DFT results

According to PBEsol on HSE06 geometries, Ga-site K (K_Ga) in GaN (gallium nitride) (charge -1, spin 1/2, about Cs symmetry, nucleus: K with 5 N at 2.33 to 3.12 Å, part of the defect, 2.33 Å from the atom with the most spin) has an eQV_zz/h for the potassium-39 nucleus of 4.76 MHz and a ∫(ρ↑ − ρ↓) dV over the atom's Voronoi cell of 0.044 electrons.